compound; space group; functional; density [g/cm^3]; decomposition energy (negative if stable) [meV/atom]; atomization energy per atom [eV atom⁻¹]; density of states at the Fermi energy [per eV per atom]; observed
star-of-David phase of 1T-TaS₂; P3̄, trigonal; r²SCAN+rVV10; 6.88; 13; 6.03; 0.13; "TaS2 (hexagonal, P63/mmc): density 6.86 g/cm³; TaS2 (phase not stated): cohesive energy 5.87 eV per atom"